Simulation summary

According to DFT-r2SCAN, Sn2AgNiLa [P4/nmm, tetragonal] has a resistivity times mean free path along worst axis of 28.5 ×10⁻¹⁶ Ω m². According to DFT-r2SCAN, PtY2Si [Amm2, orthorhombic] has a resistivity times mean free path along worst axis of 62.2 ×10⁻¹⁶ Ω m². At the DFT-r2SCAN level, Rh3Pd2Pt4 [C2/m] shows a resistivity times mean free path along worst axis of 8.23 ×10⁻¹⁶ Ω m² and a spin polarisation of current of -4 %. According to DFT-r2SCAN, Au4Cu5 [P-1, triclinic] has a resistivity times mean free path along worst axis of 10.6 ×10⁻¹⁶ Ω m². At the DFT-r2SCAN level, Sn2Y4Sb [I-42d, tetragonal] shows a resistivity times mean free path along worst axis of 51.1 ×10⁻¹⁶ Ω m² and a spin polarisation of current of 92 %. At the DFT-r2SCAN level, Ga4CuIr [I4_1/amd, tetragonal] shows a resistivity times mean free path along worst axis of 12.7 ×10⁻¹⁶ Ω m². According to DFT-r2SCAN, ZnScY4 [P4/mmm, tetragonal] has a resistivity times mean free path along worst axis of 214 ×10⁻¹⁶ Ω m². At the DFT-r2SCAN level, Zn6NbHf2 [P6/mmm, hexagonal] shows a resistivity times mean free path along worst axis of 19.5 ×10⁻¹⁶ Ω m². At the DFT-r2SCAN level, AuCuYGe2 [I-4m2, tetragonal] shows a resistivity times mean free path along worst axis of 22.4 ×10⁻¹⁶ Ω m². At the DFT-r2SCAN level, Ga2Ni2Y [I4/mmm, tetragonal] shows a resistivity times mean free path along worst axis of 12.9 ×10⁻¹⁶ Ω m². According to DFT-r2SCAN, PtNbTi2 [P4_2/mmc, tetragonal] has a resistivity times mean free path along worst axis of 22.5 ×10⁻¹⁶ Ω m². At the DFT-r2SCAN level, Y2Ni5Cu5 [Pmmm] shows a resistivity times mean free path along worst axis of 18.7 ×10⁻¹⁶ Ω m².